With PBEsol, we obtain for a neutral Cr vacancy (site 1 of 3) in Cr3HfTi2N6 [P3m1] (48-atom cell, from the pure elements) a defect formation enthalpy ΔH$_f$ of 0.90 eV.

With r2SCAN+D3(BJ)-ATM, we obtain for a neutral tin vacancy in tetragonal NbSnY [P4/nmm, no. 129] (24-atom supercell, referenced to the pure elements) a defect formation enthalpy ΔH$_f$ of 3.99 eV.

With TM, we obtain for a neutral lead antisite on the uranium site in L12 Pb$_3$U (U-rich case, periodic cell with 32 atoms) (remark: not the ground state; doubtful: it includes the strain energy of another functional's geometry) a defect formation enthalpy ΔH$_f$ of 0.05 eV.

Calculations on a neutral phosphorus vacancy (site 1 of 2) in triclinic In$_7$P$_2$Sb$_5$ [P1, no. 1] (28-atom supercell, referenced to the pure elements) with HSE06 (remark: doubtful: it includes the strain energy of another functional's geometry) yield a defect formation enthalpy ΔH$_f$ of 2.68 eV.

Calculations on a neutral oxygen vacancy (site 1 of 5) in orthorhombic SiO$_2$ (silicon(IV) oxide) [Cmc2$_1$, no. 36] (O-rich case, periodic cell with 24 atoms) with PBEsol yield a defect formation enthalpy ΔH$_f$ of 4.94 eV.

Calculations on a neutral arsenic antisite on the tellurium site in tetragonal AsCu$_3$Te$_4$ [I$\bar{4}$2m, no. 121] (32-atom supercell, referenced to the pure elements) with HSE06 (remark: doubtful: it includes the strain energy of another functional's geometry) yield a defect formation enthalpy ΔH$_f$ of 0.71 eV.

Calculations on a neutral sulfur vacancy (site 7 of 8) in a sheet of Nb$_2$S$_8$SnTi (36-atom supercell, referenced to the pure elements) with r2SCAN yield a defect formation enthalpy ΔH$_f$ of 1.70 eV.

Calculations on a neutral interstitial oxygen atom in cubic Ca$_4$Cu [Pm$\bar{3}$m, no. 221] (Cu-rich case, periodic cell with 40 atoms) with PBEsol (remark: doubtful) yield a defect formation enthalpy ΔH$_f$ of -5.27 eV.